r2SCAN+rVV10 predicts that a surface Ru atom (bonded to 9 Ru, and to Hf of the adsorbate; 0.1 Å below the adsorbate-free surface's top heavy atom) beside intact adsorbed Hf(OMe)4 on bare Ru(0001) (coverage 0.99 per nm²) has a minimum Ru–Ru bond length of 2.54 Å, a d$_{max}$(Ru–Ru) of 2.89 Å and a surface–adsorbate Ru–Hf bond length of 2.60 Å.